Calculated properties

- wurtzite CdS [P6₃mc], interstitial As atom: hybrid DFT (HSE06) (remark: this charge state isn't settled) distance from the As atom to its nearest neighbour, S (charge +3) 2.31 Å, distance from the As atom to its nearest neighbour, S (charge +1) 2.28 Å, distance from the As atom to its nearest neighbour, S (charge 0) 2.24 Å, distance from the As atom to its nearest neighbour, S (charge -1) 2.28 Å